compound & symmetry & functional & result \\
\hline
Co$_{3}$Ga$_{2}$Ge & Cmmm & r²SCAN & atomic volume 11.7 Å^3/atom \\
Bi$_{2}$VO$_{5}$ & C2/c & r²SCAN+U & D$_{calc}$ 7.57 g/cm^3; energy relative to competing phases 41 meV/atom \\
TcOs3 & P63/mmc & r²SCAN & ΔH$_{f}$ -0.08 eV/atom \\
Na$_{3}$Ca$_{3}$AlAs$_{4}$ & P6$_{3}$mc & diffusion Monte Carlo on cohesion (with LDA's fixed nodes) & DMC cohesive energy 3.21 eV/atom \\